- the reaction SiCl3F* → SiCl2F* + Cl* on Si-terminated C49-TiSi2(021) (axes a < c < b): optB88-vdW//rev-vdW-DF2 (remark: the same calculation in rev-vdW-DF2 missed its lab check; the saddle is mainly another motion than the bond's breaking) activation barrier from the adsorbed reactant 0.54 eV, energy of the transition state relative to the gas-phase reactant 0.09 eV